DFT results

## calcite-type lutetium orthoborate
r²SCAN results
shear modulus of elasticity: 70 GPa
modulus of elasticity: 184 GPa

## orthorhombic BrLi$_{7}$N$_{2}$ (space group Amm2, #38)
r2SCAN+rVV10 results
formation energy from the elements: -0.7 eV per atom

## tetragonal CoF$_{6}$LiPd (space group P4$_{2}$nm, #102)
a study of an altermagnet's splitting in HSE06 (with r2SCAN's k-mesh correction) results
remark: from a coarse k-mesh
HSE06 mean altermagnetic band splitting: 0.045 eV

## tetragonal Au$_{2}$CaGe$_{2}$ (space group I4/mmm, #139)
GGA-PBE results
mass density: 9.08 g/cm3
energy relative to competing phases: 22 meV per atom
E$_{coh}$ per atom: 3.54 eV per atom
DOS at E$_{F}$: 0.31 per eV per atom
measured: density = 9.58 g/cm³ (ThCr2Si2 type, X-ray density, X-ray diffraction)

## monoclinic Ge$_{2}$K$_{5}$NiO$_{8}$ (space group Cc, #9)
r2SCAN+U results
remark: the magnetic order is undecided
largest site-resolved magnetic moment: 0.80 Bohr magnetons
saturation magnetization: 0.04 T
FM stabilisation energy against the most favourable competing order: 0.0 meV per magnetic atom

## hexagonal Mn$_{2}$S$_{3}$V (space group P6$_{3}$/mcm, #193)
r²SCAN results
largest site-resolved magnetic moment: 4.24 Bohr magnetons
saturation magnetization: 0.00 T
FM stabilisation energy against the most favourable competing order: -215 meV per magnetic atom

## orthorhombic BeCl$_{3}$Li (space group Cmc2$_{1}$, #36)
GGA-PBE results
formation energy from the elements: -1.6 eV per atom

## tetragonal H$_{7}$NaRh$_{2}$ (space group I4/mmm, #139)
HISS results
theoretical HISS band gap: 0.69 eV
theoretical E$_{g}$^dir − E$_{g}$ (HISS): 0.00 eV